First-principles data

| formula | case | functional | distance from the C atom to its nearest neighbour, Y (charge -2) [Å] | displacement of the C atom from the lattice site (charge -2) [Å] |
|---|---|---|---|---|
| cubic yttrium sesquioxide | substitutional C impurity at the O site (CO) | HSE06 | 2.21 | 0.10 |